First-principles data

[r2SCAN+rVV10] MoW2Si6 in C222, orthorhombic, (001) face, 19.9 Å slab (remark: doubtful: it includes the strain energy of another functional's geometry): specific surface energy = 2.36 J/m^2
[r2SCAN] Ba4Si3GeO12 in P1, triclinic: harmonic average of the effective mass of holes over crystal directions = 3.769 m₀
[PBEsol] cubic perovskite RuBaO3, rubidium-on-barium substitution (RbBa), sublattice concentration 1/7: unit cell dimension a = 3.966 Å, average distance from the dopant site to its 12 nearest neighbors = 2.859 Å, change in average atomic volume = -0.670 %
[PBEsol+D3(BJ)] ordered LuSe0.5S0.5 in P4/mmm, tetragonal (remark: doubtful: it includes the strain energy of another functional's geometry): excess enthalpy over a mechanical mixture of Fm-3m LuS and Fm-3m LuSe = 29.59 meV atom⁻¹
[r2SCAN] CsOs2O6 in I41/amd, N substituting for O, 1 in 24: density of states within about 0.4 eV of the Fermi energy = 0.511 states/eV per atom
[PET-OMat-S (machine-learned potential)] AlIn2P3 in P3m1, trigonal, neutral indium interstitial (In(i)), 24-atom supercell, referenced to the pure elements: ΔE_f = 3.36 eV
[PBE] Ge2Si in P3m1, trigonal, neutral silicon vacancy (VSi) (site 2 of 2), 24 atoms/cell: total spin magnetic moment of the cell = 0.097 Bohr magnetons, largest on-site spin moment = 0.007 Bohr magnetons
[PBEsol] rutile GeO2 in P42/mnm, tetragonal, silver-on-germanium substitution (AgGe), 25% Ag-doped: computed largest E_g near the Fermi energy = 0.585 eV, computed gap between the highest occupied and lowest unoccupied levels = 0.000 eV [experimental value: undoped GeO2 (rutile, P42/mnm): band gap 4.68 eV]
[PBE] ordered In0.25Al0.75As in R3m, rhombohedral, neutral antisite indium on the aluminum sublattice (InAl) (site 3 of 3), 32-atom supercell, referenced to the pure elements (remark: doubtful): ΔE_f = 0.56 eV
[r2SCAN+D4] AlBiS3 in P3m1, trigonal, 2D slab, 3-layer (remark: doubtful): electron affinity (EA) = 3.36 eV
[LDA] TiZrN2Cl2 in P2/m, monoclinic: harmonic average of the effective mass of holes over crystal directions = 0.780 m₀
[PBE] Sn2Pb2Au in Aea2, orthorhombic, (100) face, 10.4 Å slab: specific surface energy = 0.37 J/m^2
[PW91] AgReO4 in I41/a, (001) surface, 11.6 Å film (remark: doubtful: it includes the strain energy of another functional's geometry): specific surface energy = 0.21 J/m^2
[vdW-DF-cx] ordered Cs0.5Na0.5F in R-3m, rhombohedral, (11-20) face, 9.5 Å slab: IP = 5.46 eV
[PBEsol] Sn2Pt2S7Se in Cm, sheet, 1 layer (remark: doubtful: it includes the strain energy of another functional's geometry): formation enthalpy = -0.39 eV per atom
[PBE] NiPtTe2 in P-3m1, trigonal, (10-10) face, 10.8 Å slab: computed electronic band gap = 0.00 eV